Simulation summary

a learned potential, harmonic, on a structure that the potential relaxed and DFT didn't run on Y2Ge2O7 (P43212) finished: lowest zone-center optical phonon frequency (MLIP, imaginary shown as negative) = 67 1/cm, highest Γ-point phonon frequency without LO-TO splitting (machine-learning potential) = 918 1/cm, lowest cell-doubling zone-boundary phonon frequency (MLIP, imaginary modes shown as negative) = 39 1/cm, largest imaginary phonon frequency from a machine-learning potential (given as negative, 0 if none) = 0 1/cm, phonon ω_max (MLIP) = 935 1/cm, mean phonon frequency ⟨ω⟩ (MLIP) = 391 1/cm
a learned potential, harmonic, on a structure that the potential relaxed and DFT didn't run on GeInO3 (No. 162) finished: lowest zone-center optical phonon frequency (MLIP, imaginary shown as negative) = 130 1/cm, highest Γ-point phonon frequency without LO-TO splitting (machine-learning potential) = 770 1/cm, lowest cell-doubling zone-boundary phonon frequency (MLIP, imaginary modes shown as negative) = 32 1/cm, largest imaginary phonon frequency from a machine-learning potential (given as negative, 0 if none) = 0 1/cm, phonon ω_max (MLIP) = 785 1/cm, mean phonon frequency ⟨ω⟩ (MLIP) = 398 1/cm